Computed values

crystal	system	method	remark	result
PSG with a 1:8 P:Si atomic ratio (modeled as Si32P4O74)	reaction Si-O + NH3 → Si-NH2 + H-O of one molecule with one Si-O bond, precursor state, intact molecule beside a representative 1.61 Å bond in a 156° Si–O–Si bridge, target Si bound to 4 O, departing O to 2 Si	r2SCAN+rVV10	the glass is a bond-switching model	partial charge of the attacked silicon from Bader analysis 3.28 e; partial charge (Bader) on the leaving O -1.64 e; Bader effective charge of the N atom originating from the molecule -1.20 e; atoms-in-molecules (AIM) net charge of the transferred hydrogen 0.41 e
amorphous Si44O66 cell representing SiOₓ at x = 1.5	reaction Si-O + HF → Si-F + H-O of one molecule with one Si-O bond, at one 1.65 Å bond picked for a low product, with the attacked Si bonded to 2 O and 2 Si, and the leaving O to 2 Si at an angle of 153° to the bond, before the molecule comes	r2SCAN+rVV10	the glass is a bond-switching model	partial charge of the attacked silicon from Bader analysis 1.64 e; partial charge (Bader) on the leaving O -1.64 e
a-SiCN:H with 39 at.% H (modeled as Si36N22C28H54)	reaction Si-C + H2 → Si-H + H-C of one molecule with one Si-C bond, TS for breaking one 1.92 Å Si-C bond singled out for low TS energy, attacked Si center bearing 2 N and 2 C, outgoing C attached to 1 H and 3 Si with its other bonds 93°, 102° and 146° from the one that breaks	r2SCAN+rVV10	the glass is a bond-switching model; other bonds change too	partial charge of the attacked silicon from Bader analysis 2.91 e; partial charge (Bader) on the leaving C -1.91 e; net atomic charge of the molecule's attacking H from Bader analysis -0.42 e; atoms-in-molecules (AIM) net charge of the transferred hydrogen 0.12 e
hydrogenated amorphous silicon carbide (SiC:H) with 42% H (modelled as Si40C44H60)	reaction Si-Si + HF → Si-F + H-Si of one molecule with one Si-Si bond, at one 2.47 Å bond picked for a low transition state, with the attacked Si bonded to 3 C and 1 Si, and the leaving Si to 3 C and 1 Si at angles of 101°, 110° and 119° to the bond, in the product	r2SCAN+rVV10	the glass is a bond-switching model	partial charge of the attacked silicon from Bader analysis 2.86 e; partial charge (Bader) on the leaving Si 2.70 e; Bader effective charge of the F atom originating from the molecule -0.88 e; atoms-in-molecules (AIM) net charge of the transferred hydrogen -0.67 e